First-principles data

TiNiP (space group P2$_{1}$/m) / r2SCAN / states at the Fermi level 0.74 per eV per atom
Au7InAl2 (space group I4/mmm) / r2SCAN / states at the Fermi level 0.25 per eV per atom
V3WCr (space group C2/m) / r2SCAN / states at the Fermi level 1.02 per eV per atom
TaVGaC (space group P6$_{3}$mc) / r2SCAN / states at the Fermi level 0.45 per eV per atom
La$_{2}$Cu$_{3}$Al$_{5}$ (space group Ibam) / r2SCAN / states at the Fermi level 0.44 per eV per atom
AgNi2Se3 (space group P-3m1) / r2SCAN / states at the Fermi level 0.092 per eV per atom
Sc$_{2}$CoNiAl (space group Imm2) / r2SCAN / states at the Fermi level 0.68 per eV per atom
V$_{4}$CrAl (space group C2/m) / r2SCAN / states at the Fermi level 0.72 per eV per atom
Ag$_{8}$InGa$_{2}$ (space group C2/m) / r2SCAN / states at the Fermi level 0.27 per eV per atom
Y$_{6}$Sn$_{2}$SbTe$_{3}$ (space group C2/m) / r²SCAN+rVV10 / states at the Fermi level 0.20 per eV per atom
Pt3SnSb5 (space group P2/m) / r2SCAN / states at the Fermi level 0.22 per eV per atom
TiIn$_{2}$ (space group Cmmm) / r2SCAN / states at the Fermi level 0.45 per eV per atom